DFT results

* intermetallic BaCa2Sn [Cmcm, No. 63], (0 0 1) surface, slab thickness = 18.0 Å: PBEsol surface formation energy 0.62 J m-2
* intermetallic Mg4La2PtAg [Amm2, No. 38], (1 1 0) surface, slab thickness = 3.9 Å: r2SCAN surface formation energy 0.89 J m-2
* intermetallic TiNi8 [I4/mmm, No. 139], (1 0 0) surface, slab thickness = 14.9 Å: MEAM (force field) surface formation energy 1.96 J m-2
* TaNiP (tantalum nickel phosphide) [Pnma, No. 62], (0 1 0) surface, slab thickness = 5.3 Å: PBEsol surface formation energy 2.53 J m-2